First-principles data

the reaction MoF5* + Si(CH3)3* → MoF4* + SiF(CH3)3* on Mo(110) by optB88-vdW//rev-vdW-DF2 (remark: this method puts whole depositions too far uphill) -> energy change of the surface reaction, each species adsorbed on its own -0.24 eV
SiOCH model surface of methylated a-SiO₂ (2.8 Si-CH₃/nm², 1.4 OH/nm²), reaction CoCp(CO)2 → Co(C5H5)(CO)* + CO (CoCp(CO)2 = dicarbonyl(cyclopentadienyl)cobalt), supercell area of 1.45 nm² by rev-vdW-DF2//r2SCAN+rVV10 (remark: not checked against measurements; one patch of a glass that a learned potential made; the slab may have a lower form) -> reaction energy from the separated reactants to the adsorbed products 1.29 eV, reaction energy from the separated reactants to the separated products 1.72 eV, product desorption energy 0.44 eV
cyclo[C(C(C)(CH₂))CHCHCCHCH]* + O* → cyclo[C(C(C)(CH))CHCHCCHCH]* + OH* on Ru(101̄1) by RPBE//rev-vdW-DF2 (remark: not checked against measurements) -> energy change of the surface reaction, each species adsorbed on its own 0.64 eV
Cl-terminated Si(100)-(2×1), one Cl per dimer atom, etch step (*Si)2SiCl2 → the surface without it + SiCl2(g) (SiCl2 leaving; once the site has reacted with 1 Cl2), cell area 1.18 nm² by r2SCAN+rVV10 (remark: not checked against measurements; includes the strain of a crowded layer) -> surface reaction energy before product desorption 1.30 eV